At the HSE06 hybrid DFT level, TiHfSe4 in P21, No. 4 (remark: doubtful: it includes the strain energy of another functional's geometry) shows an energy of mixing from HfSe2 and TiSe2 in the P21/c structure of 13.34 meV/atom. According to B1WC, Ti3HfSe8 in P1, No. 1 (remark: doubtful: it includes the strain energy of another functional's geometry) has an energy of mixing from HfSe2 and TiSe2 in the P21/c structure of 10.54 meV/atom.